DFT results

| Crystal | Space group | System | Functional | Acoustic-phonon share of the inverse hole mobility 1/μ_h (nearest 5%) [%] | Density of states effective mass m*_d of holes from HSE06 bands [m₀] |
|---|---|---|---|---|---|
| Sr2MgO2Cl2 | I4/mmm | carriers: both | PBEsol, with HSE06's band energies | 0.0 | 3.36 |